Simulation summary

Q: What does hybrid DFT (HSE06) give for Mg3Zn2In5N5S5 in Pmc21, no. 26 (carriers: electrons)?
A: The smallest principal electron effective mass (HSE06) is 0.16 m_0, the HSE06 electron effective mass along the heaviest direction is 0.51 m_0, the assured electron density-of-states effective mass (HSE06) is 0.23 m_0, the HSE06 conduction-band complexity factor is 1, the assured Fermi surface complexity factor for electrons from HSE06 is 1 and the minimum vertical separation between the two lowest conduction bands near the CBM (HSE06) is 1.49 eV.

Task: estimate the hybrid DFT (HSE06) result for Cd9O2S7 in P-4m2, no. 115 (carriers: electrons).
Answer: smallest principal electron effective mass (HSE06) 0.26 m_0, assured electron density-of-states effective mass (HSE06) 0.36 m_0, HSE06 conduction-band complexity factor 0.9, assured Fermi surface complexity factor for electrons from HSE06 0.9, minimum vertical separation between the two lowest conduction bands near the CBM (HSE06) 0.89 eV and min[E_CB2(k) − E_CB1(k)] for k near the CBM (HSE06, up to 5 eV) 0.89 eV

Task: estimate the hybrid DFT (HSE06) result for TlGa3O6 in Pna21 (carriers: electrons).
Answer: smallest principal electron effective mass (HSE06) 0.24 m_0, HSE06 electron effective mass along the heaviest direction 0.25 m_0, assured electron density-of-states effective mass (HSE06) 0.24 m_0, HSE06 conduction-band complexity factor 1, assured Fermi surface complexity factor for electrons from HSE06 1 and minimum vertical separation between the two lowest conduction bands near the CBM (HSE06) 1.95 eV

Task: estimate the hybrid DFT (HSE06) result for HgCdS2 in Pna21 (carriers: electrons).
Answer: smallest principal electron effective mass (HSE06) 0.12 m_0, HSE06 electron effective mass along the heaviest direction 0.13 m_0, assured electron density-of-states effective mass (HSE06) 0.12 m_0, HSE06 conduction-band complexity factor 0.9, assured Fermi surface complexity factor for electrons from HSE06 0.9 and minimum vertical separation between the two lowest conduction bands near the CBM (HSE06) 1.56 eV